diamond cubic Si in Fd-3m, Cu on Si's site, charge 0, spin 1/2, about Cs symmetry, nucleus: Si with 3 Si at 2.32 to 2.39 Å and 1 Cu at 2.33 Å, 3.67 Å from the atom with the most spin by r2SCAN on HSE06 geometries (remark: not the lowest state that a search found; not HSE06's ground state; may be spin-contaminated; sensitive to the k-mesh; rough, as it's sensitive to the k-mesh; the isotropic part lacks core polarization) -> ²⁹Si Fermi contact term 61.8 MHz, axial component b of the ²⁹Si hyperfine tensor (A∥ = a + 2b) 12.0 MHz
4H-SiC in P63mc, interstitial F next to interstitial F, 4H polytype, charge -1, spin 1/2, about Cs symmetry, nucleus: Si with 4 C at 1.85 to 1.89 Å, 4.41 Å from the atom with the most spin by DD-PBE0 on HSE06 geometries (remark: this charge is never the stable one; the isotropic part lacks core polarization) -> ²⁹Si Fermi contact term -7.95 MHz, axial component b of the ²⁹Si hyperfine tensor (A∥ = a + 2b) -1.16 MHz